BaCo4N2 [Cmmm] by r2SCAN meta-GGA -> ΔHf -0.09 eV/atom
CoPdP [Pnma] by r2SCAN meta-GGA -> ΔHf -0.50 eV/atom
LiAlB4C4 [P21/c] by r2SCAN meta-GGA -> ΔHf -0.19 eV/atom
Mg4Si [P4/nmm] by r2SCAN meta-GGA -> ΔHf -0.04 eV/atom
Y2TaS5 [P-1] by r2SCAN+rVV10 -> ΔHf -1.90 eV/atom
SeO (selenium monoxide) [C2] by r2SCAN+rVV10 -> ΔHf -0.40 eV/atom
Sr5C2Te [Cm] by r2SCAN meta-GGA -> ΔHf -0.43 eV/atom
CaAg2WS4 [P1] by r2SCAN meta-GGA -> ΔHf -0.94 eV/atom
Bi2CuAlS5 [Cmc21] by r2SCAN+rVV10 -> ΔHf -0.65 eV/atom
V12Cu6Si11 [C2/c], no spin by r2SCAN meta-GGA -> ΔHf -0.42 eV/atom
Li2NiMn(PO4)2 [P21/m] by r2SCAN+U -> ΔHf -2.39 eV/atom
SrYAuTe3 [Cmcm] by r2SCAN+rVV10 -> ΔHf -1.38 eV/atom
Ta3FeRu4 [Pbam] by r2SCAN meta-GGA -> ΔHf -0.28 eV/atom
MnAu6Zn [P4/mbm] by r2SCAN meta-GGA -> ΔHf -0.18 eV/atom
AlTa3N6 [Cmcm] by r2SCAN meta-GGA -> ΔHf -1.23 eV/atom
PdB3 [P-3m1] by r2SCAN meta-GGA -> ΔHf -0.01 eV/atom
BiIr2O7 [Imma] by r2SCAN+rVV10 -> ΔHf -0.89 eV/atom
ScAl4Bi4 [Pm] by r2SCAN+rVV10 -> ΔHf -0.15 eV/atom
Sr4ZnO5 [Pmn21] by r2SCAN meta-GGA -> ΔHf -2.69 eV/atom
Mo5N4 [P3m1] by r2SCAN meta-GGA -> ΔHf -0.46 eV/atom
CuO2 [Pnnm] by r2SCAN+U -> ΔHf -0.39 eV/atom
BiOsWO7 [P21] by HSE06 hybrid DFT -> ΔHf -1.31 eV/atom
WAsO4 [P21] by r2SCAN+rVV10 -> ΔHf -1.88 eV/atom
Sc2InGa [Fm-3m] by r2SCAN meta-GGA -> ΔHf -0.53 eV/atom